DFT results

a shorted capacitor of tetragonal (P4mm) BaTiO3 (001) between Ni-ended NiAl(001) electrodes, 17 cation planes thick, ending in TiO2, CsCl-type NiAl strained to fit the film, abrupt single-domain model / r2SCAN+rVV10 (remark: not checked against measurements) / out-of-plane strain in the film's middle (relative to the bulk at the same in-plane lattice): -0.7 % / mean out-of-plane polar cation-anion offset in the bulk: 0.14 Å